Calculations on N on O's site in monoclinic HfO2 (P21/c) (on the O site with 3 Hf neighbours at a mean 2.08 Å, net spin 0 μB at charge +5 and 1 μB at charge +4) with HISS (remark: it has rearranged away from the named sites; an unsure charge correction; the host also self-traps holes; such barriers missed their lab check, and real ones can be far lower) yield a classical capture barrier from the configuration-coordinate curves (hole capture at charge +4) of 0.08 eV and a Marcus capture barrier (hole capture at charge +4) of 0.08 eV.